Simulation summary

Crystal & Symmetry & Case & Method & Average DOS within approximately ±0.2 eV of the Fermi level [states/eV per atom] \\
\hline
Ba6Pd2Zn(11-20) & P-31m, #162 & slab thickness = 11.8 Å & HISS & 0.665 \\
Co2ZnSn4(10-11) & R-3m, #166 & slab thickness = 7.2 Å & optPBE-vdW & 0.720 \\
Sc2CoAl4Ge2 & I4/mmm, #139 & - & r²SCAN & 0.238 \\
La2NiAu2 & C2/m, #12 & - & r²SCAN & 0.569 \\